HfNbCN (11-20) (space group P3m1, No. 156), 6.2 Å slab; r2SCAN+SOC; density of states within about 0.2 eV of the Fermi level 0.528 states/eV per atom
MoAl (space group Fd-3m, No. 227), germanium atom occupying an aluminum lattice site, 1 in every 16 substituted; r2SCAN+SOC; substitution energy 1.23 eV
ordered Ga0.5Al0.5P (11-20) (space group R-3m, No. 166), 9.6 Å slab; HSE03 (remark: doubtful: it includes the strain energy of another functional's geometry); surface energy 0.96 J/m²
Sr2RuFeO6 (space group C2/m), neutral Fe vacancy, 40-atom cell; r2SCAN; theoretical gap between filled and empty levels 0.000 eV
BaCrO4 (space group Pnma), (100) surface, 9.0 Å film; HSE06; theoretical smallest direct gap 4.115 eV; vs measured: bulk BaCrO4 (Pnma): band gap = 2.63 eV
IrAl3 (100) (space group P42/mnm, No. 136), 13.1 Å slab; r2SCAN; surface energy 2.02 J/m²
HfZrSSe3 (space group Cm, No. 8); mBEEF (remark: doubtful); electron effective mass 0.56 electron masses
GaAl6P4As3 (space group Imm2), neutral Ga-on-P antisite (site 2 of 2), 28-atom cell; LDA; theoretical widest gap near the Fermi level 0.284 eV; theoretical gap between filled and empty levels 0.000 eV